Simulation summary

* Ca₃Ag₄Al₅Si₂ (Immm): r2SCAN meta-GGA ΔE_f -0.2 eV per atom